Calculations on Zr6NiAs2 (P-62m) with r²SCAN yield a zirconium 4d occupation number per atom of 3.1, a band center ε_4d − E_F of occupied Zr states of -1.74 eV, a nickel 3d occupation number per atom of 8.7, a band center ε_3d − E_F of occupied Ni states of -2.65 eV, an arsenic 4s occupation number per atom of 1.5 and a band center ε_4s − E_F of occupied As states of -11.62 eV. Calculations on CsIOF4 (Pnma) with r²SCAN yield a cesium 5p occupation number per atom of 6.0, a normalized first moment of the occupied Cs 5p projected density of states about the VBM of -4.58 eV, an iodine 5p occupation number per atom of 2.0, a normalized first moment of the occupied I 5p projected density of states about the VBM of -4.75 eV, an oxygen 2p occupation number per atom of 4.9 and a normalized first moment of the occupied O 2p projected density of states about the VBM of -0.91 eV. Calculations on Rh3Pd2 (R-3m) with r²SCAN yield a rhodium 4d occupation number per atom of 8.1, a band center ε_4d − E_F of occupied Rh states of -3.03 eV, a palladium 4d occupation number per atom of 9.3 and a band center ε_4d − E_F of occupied Pd states of -2.81 eV. Calculations on Sc2ZrZn5 (Amm2) with r²SCAN yield a scandium 3d occupation number per atom of 2.3, a band center ε_3d − E_F of occupied Sc states of -1.68 eV, a zirconium 4d occupation number per atom of 3.8, a band center ε_4d − E_F of occupied Zr states of -1.72 eV, a zinc 3d occupation number per atom of 9.9 and a band center ε_3d − E_F of occupied Zn states of -7.38 eV. With r²SCAN, we obtain for KNaLaBiO5 (P4/nmm) a potassium 3p occupation number per atom of 6.0, a normalized first moment of the occupied K 3p projected density of states about the VBM of -12.25 eV, a lanthanum 5d occupation number per atom of 1.1, a normalized first moment of the occupied La 5d projected density of states about the VBM of -1.90 eV, a lanthanum 4f occupation number per atom of 0.2 and a normalized first moment of the occupied La 4f projected density of states about the VBM of -0.81 eV. Calculations on BaNi5As2 (Immm) with r²SCAN yield a barium 5p occupation number per atom of 6.0, a band center ε_5p − E_F of occupied Ba states of -13.09 eV, a nickel 3d occupation number per atom of 8.9, a band center ε_3d − E_F of occupied Ni states of -1.83 eV, an arsenic 4s occupation number per atom of 1.7 and a band center ε_4s − E_F of occupied As states of -12.36 eV. With r2SCAN+U, we obtain for LiCo(CO3)2 (R-3) a cobalt 3d occupation number per atom of 7.2, a normalized first moment of the occupied Co 3d projected density of states about the VBM of -1.93 eV, a carbon 2p occupation number per atom of 1.4, a normalized first moment of the occupied C 2p projected density of states about the VBM of -6.23 eV, an oxygen 2p occupation number per atom of 4.8 and a normalized first moment of the occupied O 2p projected density of states about the VBM of -3.45 eV. Calculations on Ta6RhPt5 (Immm) with r²SCAN yield a tantalum 5d occupation number per atom of 4.0, a band center ε_5d − E_F of occupied Ta states of -2.74 eV, a rhodium 4d occupation number per atom of 8.2, a band center ε_4d − E_F of occupied Rh states of -3.19 eV, a platinum 5d occupation number per atom of 8.8 and a band center ε_5d − E_F of occupied Pt states of -4.41 eV.